Simulation summary

MACE-MPA-0 (machine-learned potential) gives Ba2SbTaO6 in Fm-3m a cell volume per atom of 16 Å3/atom.
PBEsol gives barium lead titanium oxide (BaPbTiO<sub>4</sub>) in I4mm, #107 a cell volume per atom of 15 Å3/atom.
GFN1-xTB (tight binding) predicts that ordered Sn<sub>0.375</sub>Ge<sub>0.625</sub> in Pm, #6 has a cell volume per atom of 27 Å3/atom.
PBE gives tin hafnium oxide (SnHfO<sub>4</sub>) in P2<sub>1</sub>/c, #14 a cell volume per atom of 13 Å3/atom.
PBE gives ClLi<sub>4</sub>N in R-3m, #166 a cell volume per atom of 13 Å3/atom.
PBEsol predicts that the Nb-Mo-Ni compound NbMoNi<sub>6</sub> in P-6m2, #187 (at a pressure of 2.5 GPa) has a cell volume per atom of 12 Å3/atom.
SevenNet-0 (machine-learned potential) gives As<sub>2</sub>NbP<sub>2</sub>Ta in Cm, #8 a cell volume per atom of 18 Å3/atom.
r2SCAN gives ordered Ge<sub>0.875</sub>Sn<sub>0.125</sub> in P3m1, #156 a cell volume per atom of 24 Å3/atom.
PBE gives tantalum arsenide in I4<sub>1</sub>md, #109 a cell volume per atom of 18 Å3/atom.
PBEsol gives Sc4YN5 in I4/mmm (+1% uniaxial strain along [001]) a cell volume per atom of 12 Å3/atom.
PET-OMAD-S (machine-learned potential) predicts that titanium tin sulfide (TiSnS<sub>4</sub>) in Imma, #74 has a cell volume per atom of 21 Å3/atom.
SevenNet-0+D3(BJ) (machine-learned potential) gives SSe<sub>5</sub>Sn<sub>3</sub> in P3m1, #156 (ε<sub>biax</sub> = -2% in the (0001) plane) a cell volume per atom of 24 Å3/atom.